Task: estimate the r²SCAN ΔSCF on r²SCAN+rVV10 geometries result for a surface Ir atom (bonded to 9 Ir, and to Si of the adsorbate; 1.2 Å below the adsorbate-free surface's top heavy atom) beside reacted SiHCl3 (split into Cl2Si (on Ir and O), H (on O) and Cl (on Ir)) on Ir(111) surface with a 1/4 ML (2×2) oxygen overlayer in fcc hollow sites (0.98 nm⁻² coverage) (remark: its lab check passed, but had no case like this; other products may be lower).
Answer: Fermi-referenced Ir 4f7/2 XPS binding energy calibrated to a single measured peak 60.61 eV, Ir 4f7/2 binding energy shift relative to the substrate peak -0.20 eV, initial-state component of the Ir 4f7/2 binding energy shift with respect to the substrate line -0.40 eV and ΔBE_final(Ir 4f7/2) vs. substrate peak 0.20 eV